crystal	symmetry	case	functional	remark	(0/+) thermodynamic transition level above the valence band edge [eV]	(0/+) thermodynamic transition level below the conduction band edge [eV]
Sr2NdTaO6	P2_1/c, monoclinic	Nd(Sr)	r²SCAN with HSE06 band edges	further charges may be stable; 4f levels left out	4.91	0.36